Simulation summary

Si₅C (space group No. 187), -1% [11̄00] uniaxial strain / WC / calculated Eg 0.00 eV
Sn₄Si₃Ge₃ (space group No. 8) / r2SCAN meta-GGA / E_form 0.09 eV per atom
Hg₂ZnSe₃ (space group No. 156), P = 4 GPa / HSE06 hybrid DFT / volume per atom 25.6 Å^3/atom
Li₂YScSe₃S (space group No. 6) / DFT (PBEsol) / harmonic average of the effective mass of holes over crystal directions 0.585 mₑ / shear modulus (VRH average) 31.04 GPa / E_VRH 76.80 GPa / max. Γ phonon freq. (computed cell) 314.2 1/cm / formation energy referenced to the P2/m phases of Li₂YScSe₄ and Li₂YScS₄ 1.940 meV per atom / Poisson's ratio (Voigt–Reuss–Hill average) 0.237